transition-state theory on HSE06-D3(BJ)//r²SCAN+rVV10 gives the reaction [C5H7O2]* + Mo(NMe2)4 → NMe2* + [C5H7O2]Mo(NMe2)3* (Mo(NMe2)4 = tetrakis(dimethylamido)molybdenum) at a full inhibitor layer of acetylacetone (enol) (bound by Hacac + OH* → C5H7O2* + H2O; 3.6 per nm²) on a-Al2O3 slab with 7.2 surface OH per nm² (in-plane cell area 1.11 nm², pressure of the gas 10 Pa) (remark: not checked against measurements; from a constrained structure, not a true saddle; one patch of a glass that a learned potential made; the slab has a lower form; the top may be a constrained point on the way into the layer; with estimated vibrations) a log k (base 10, k in s⁻¹) for the surface reaction from the adsorbed state at 250 °C of -18.2.
transition-state theory on optB88-vdW//r²SCAN+rVV10 gives the reaction Ru(dmpd)2 → Ru(dmpd)* + dmpd* (Ru(dmpd)2 = bis(2,4-dimethylpentadienyl)ruthenium) on clean Cu(111) (in-plane cell area 1.48 nm², pressure of the gas 10 Pa) (remark: r2SCAN+rVV10 missed its lab check on sticking probabilities; from a constrained structure, not a true saddle; with estimated vibrations) a log k (base 10, k in s⁻¹) for the surface reaction from the adsorbed state at 250 °C of -3.6.
transition-state theory on HSE06-D3(BJ)//r²SCAN+rVV10 predicts that the reaction MoO2(acac)* + H2 → MoHO(OH)(acac)* on amorphous Si3N4 with 4.3 NH2 and 4.3 NH per nm², carrying the product of N-H* + MoO2(acac)2 → N-MoO2(acac)* + Hacac (in-plane cell area 2.33 nm², pressure of the gas 10 Pa) (remark: not checked against measurements; its edge-sharing tetrahedra may be unusually reactive; one patch of a glass that a learned potential made; the precursor's own reaction is doubtful; the reference surface relaxed to a lower form; the slab has a lower form; with estimated vibrations) has a log k (base 10, k in s⁻¹) for the surface reaction from the adsorbed state at 250 °C of -5.4.
transition-state theory on optB88-vdW//r²SCAN+rVV10 gives the reaction O-[C6H15Si]* + Hf(NMe2)4 → O-Hf(NMe2)3* + [C6H15Si]NMe2 (Hf(NMe2)4 = tetrakis(dimethylamido)hafnium) at a full inhibitor layer of butyl(dimethylamino)dimethylsilane (bound by SiMe2(nBu)(NMe2) + H* → SiC6H15* + C2H7N; 2.5 per nm²) on a-HfO2 slab with 6.7 surface OH per nm² (in-plane cell area 1.19 nm², pressure of the gas 10 Pa) (remark: not checked against measurements; from a constrained structure, not a true saddle; one patch of a glass that a learned potential made; with estimated vibrations) a log k (base 10, k in s⁻¹) for the surface reaction from the adsorbed state at 250 °C of -35.5.